First-principles data

As2 Nb1 Ta1 (space group Pc, monoclinic) was studied in GGA-PBEsol, where its theoretical bandgap equals 0.00 eV.
Within HSE06 hybrid DFT, Cd2 Pb1 Se4 Zn1 (space group Cm, monoclinic) is found to have a theoretical bandgap of 0.93 eV.